At the DFT (r2SCAN) level, the (001) surface of Sr2AlGe3 (Pnma) shows an E_surf of 0.76 J/m².